Calculated properties

At the r2SCAN+rVV10 with independent particles and r2SCAN+rVV10's gap, at 2000 nm level, TlYTe2 in No. 166 (gap: own, wavelength: 2000, thickness: 500) shows a n(2000 nm) of 3.09 and a birefringence at 2000 nm of 0.086.